AlAs in F-43m, recoiling Al atom, bonded to 4 As, 144-atom cell at 0 K, kicked about 3° off [-1-1-1], 68° from pointing at a bonded neighbour, on a line that passes 2.1 Å from the As atom 4.2 Å ahead / r²SCAN molecular dynamics (remark: not checked against measurements) / E_d (any lasting lattice damage) 8.69 eV / TDE for Frenkel pair production (PKA or any other atom) 8.69 eV
SiC (carborundum) in F-43m, struck C lattice atom, PKA bonded to 4 Si, 184-atom supercell, T = 0 K, recoil about 3° off [110] and 33° from the direction to a bonded neighbor, impact parameter 0.2 Å with the C atom 3.1 Å ahead / r²SCAN molecular dynamics (remark: not checked against measurements; may depend on what counts as a vacant site) / TDE for Frenkel pair production (PKA or any other atom) 26.0 eV